DFT results

## CoRh (space group Pmma)
DFT-PBEsol results
calculated band-gap energy: 0.0 eV

## KPO3 (space group P2_12_12_1)
DD-r²SCANH results
calculated band-gap energy: 9.9 eV

## NiZn2 (space group P4/mmm)
DFT (r2SCAN) results
calculated band-gap energy: 0.0 eV

## hulsite (Fe3O2(BO3))
r²SCAN+U results
calculated band-gap energy: 0.7 eV

## Mg3SiS4Br2 (space group P2_1)
hybrid DFT (HSE06) results
calculated band-gap energy: 4.6 eV

## TiBr2 (space group P-3m1)
r²SCAN+U+rVV10 results
calculated band-gap energy: 2.1 eV

## CsB2F7 (space group Pc)
r²SCAN0 results
calculated band-gap energy: 11.6 eV

## SrHf(BO3)2 (space group R-3c)
hybrid DFT (HSE06) results
calculated band-gap energy: 7.1 eV